According to RPBE on r²SCAN+rVV10 geometries, Cu (single atom) / free-standing pristine 1L InSe (remark: the same calculation in r2SCAN+rVV10 missed its lab check; may not be converged) has an energy relative to the free atom (at the transition state for passing through) of -0.47 eV.